CH3CHCHC/Ir(211); optB88-vdW//rev-vdW-DF2 (remark: the same calculation in rev-vdW-DF2 missed its lab check); formation energy relative to CH4(g) and H2(g): 2.56 eV
BO adsorbate on the Al/Ni-terminated NiAl(110) facet; RPBE//rev-vdW-DF2 (remark: the same calculation in rev-vdW-DF2 missed its lab check); formation energy relative to BH3(g), H2O(g) and H2(g): -1.30 eV